DFT results

Within DFT-r2SCAN, a nearest-neighbor N_O–F_O pair in sinoite (Si2N2O) is found to have a metastable trap level E_t − E_v (0/-) of 4.46 eV. The (001) face of YVOSe2 in C2/m (terminated by half a layer of V, with Se beneath) was studied in DFT-r2SCAN, where its γ_surf equals 0.67 J m-2.